Simulation summary

Task: estimate the DFT-r2SCAN result for silver metaphosphate (AgPO3) in No. 14.
Answer: elastic tensor component C44 20.2 GPa, elastic tensor component C55 20.9 GPa, elastic tensor component C66 18.4 GPa, elastic tensor component C15 4.8 GPa, elastic tensor component C25 0.0 GPa and elastic tensor component C35 5.2 GPa